With r²SCAN-L, we obtain for IrCu2Ga (P4/mmm, tetragonal) a DOS within ~0.2 eV of EF of 0.276 states/eV per atom and a ⟨vF⟩ of 6.357 10⁵ m/s.
With DFT (LDA), we obtain for Ti3Pt (P6_3/mmc, hexagonal) a DOS within ~0.2 eV of EF of 1.340 states/eV per atom.
Calculations on Ba2SrNa (F-43m, cubic) (on the lattice of Ba2SrCa) with HISS+SOC yield a DOS within ~0.2 eV of EF of 1.220 states/eV per atom.
Calculations on ZnCu6Si (P-6m2, hexagonal) with TM yield a DOS within ~0.2 eV of EF of 0.295 states/eV per atom.
With hybrid DFT (HSE06), we obtain for Ti2Al (Cmcm) (on the lattice of V2Al) a DOS within ~0.2 eV of EF of 0.542 states/eV per atom, an electron spin polarization in an energy window around EF of -36.03 % and a maximum spin magnetic moment on a single atom of 1.059 μ_B.
Calculations on Ti2As (P4/nmm, tetragonal) (on the lattice of Sc2As) with r²SCAN+rVV10 yield a DOS within ~0.2 eV of EF of 1.135 states/eV per atom.
Calculations on PtSnTe3S (P3m1, trigonal) (+1% uniaxial strain along [11-20]) with DFT (LDA) (remark: doubtful: it relaxed to a cell whose proportions differ from the given one's by over 8%) yield a DOS within ~0.2 eV of EF of 0.454 states/eV per atom, an E(ε) − E(0) of 0.421 meV atom⁻¹ and a σ_uniaxial (tensile > 0) of 0.653 GPa.
With DFT (r2SCAN), we obtain for BaGa2 (I4_1/amd, tetragonal) a DOS within ~0.2 eV of EF of 0.990 states/eV per atom, a ρ × λ (directional average) of 21.58 10⁻¹⁶ Ω m², a ρ0λ within the basal plane of 18.39 10⁻¹⁶ Ω m² and a c-axis resistivity–mean free path product of 33.05 10⁻¹⁶ Ω m².
Calculations on Al4NPBi2 (Pm, monoclinic) with DFT (PBEsol) yield a DOS within ~0.2 eV of EF of 0.272 states/eV per atom.
Calculations on Hf2RhCu3 (P4mm, tetragonal) (at 8 GPa) with WC yield a DOS within ~0.2 eV of EF of 0.495 states/eV per atom.
With WC, we obtain for PtAuAgZn (P4mm, tetragonal) a DOS within ~0.2 eV of EF of 0.269 states/eV per atom and a ⟨vF⟩ of 10.17 10⁵ m/s.
Calculations on MgAu5 (P-62m, hexagonal) with HSEsol yield a DOS within ~0.2 eV of EF of 0.227 states/eV per atom.